{"formula": "pristine (010) facet of β-phase Ga2O3", "case": "surface Ga atom (bonded to 3 O, and to N of the adsorbate; 0.2 Å below the adsorbate-free surface's top heavy atom) beside reacted trisilylamine (split into H8NSi3 (on Ga and O) and H (on Ga)), adsorbate coverage of 0.73 per nm²", "xc": "r2SCAN ΔSCF on r2SCAN+rVV10 geometries", "remark": "its lab check passed, but had no case like this; the surface is metastable, as it has a lower form; other products may be lower", "core-level Ga 2p3/2 binding-energy shift (relative to the substrate's own line) [eV]": 0.08, "initial-state part of the Ga 2p3/2 shift (relative to the substrate's own line) [eV]": 0.22, "final-state (screening) part of the Ga 2p3/2 shift (relative to the substrate's own line) [eV]": -0.14}